Computed values

Compound  Case  Functional  Remark  ΔE of the initial state vs. lone neutral DB, free H2 and one hole at E_VBM(In0.5Ga0.5As) [eV]  Relative TS energy (reference: neutral dangling bond alone + H2 gas + hole at E_v of In0.5Ga0.5As) [eV]  FS energy vs. bare neutral DB, H2(g) and a hole at the In0.5Ga0.5As VB edge [eV]
dangling bond on a Ga atom back-bonded to two As and one O, near the interface between Al2O3 and In0.5Ga0.5As(001) terminated by cations  0.5 Å into the In0.5Ga0.5As from interface 2, the lower cation-terminated (001) face of In0.5Ga0.5As against Al2O3, total charge +1, reaction: Ga-H + H on an anion → bare Ga + H2  r2SCAN meta-GGA  one path at one site in one model; not checked against measurements  -1.37  -0.58  -0.86